First-principles data

- Sn3F8 in P21/c: G0W0@r2SCAN, before the exciton one-shot GW bandgap before subtracting the exciton binding energy 6.19 eV
- ordered Hf0.5Ti0.5N in P4/mmm, No. 123: r²SCAN elongation of the equilibrium crystal habit 1.05, flatness of the equilibrium crystal shape 1, mean surface energy of the equilibrium morphology 1.58 J/m², energy of formation for a particle 5 nanometres in size -1.728 eV per atom, particle sphericity from the Wulff construction 0.81
- HfMoC2 in R3m, No. 160, hydrogen interstitial: r²SCAN H–host binding energy for a single guest atom -1.43 eV, change in cell volume induced by one extra hydrogen atom 2.0 Å^3, M_tot(host cell + one H atom) − M_tot(host cell) 0.00 μB
- Bi15Sc16RuO48 in R3, No. 146: HSE06 calculated band gap 2.49 eV
- Pr3Si2S8Br in C2/c, No. 15, (110) facet: r²SCAN surface energy per unit area 0.46 J/m²
- AgZn2GaSe4 in I-42m: DD-RSH-CAM with spin-orbit coupling calculated difference between the lowest direct and fundamental band gaps (E_dir − E_g) in DD-RSH-CAM 0.00 eV
- Li10SiP2S12 in P4_2mc, No. 105: HSE06 volume 19.2 Å^3/atom
- KNa2P3O9 in P-1, No. 2: HSE06 calculated E_g (direct) 7.18 eV
- Sc2Pd3Ag3 in Pmmm, No. 47: r²SCAN volume 16.8 Å^3/atom
- Pd13B2 in P-1, No. 2, (01-1) facet: r²SCAN vacuum work function 4.55 eV
- NdGaTe2 in Cmcm: r2SCAN+rVV10 (remark: 4f moments left out) total magnetic moment per atom 0.00 μB/atom
- MnNi3Ga in Immm, No. 71: r²SCAN mean surface energy of the equilibrium morphology 1.92 J/m², flatness of the equilibrium crystal shape 1.04, elongation of the equilibrium crystal habit 1.069, particle sphericity from the Wulff construction 0.92, energy of formation for a particle 5 nanometres in size -0.139 eV per atom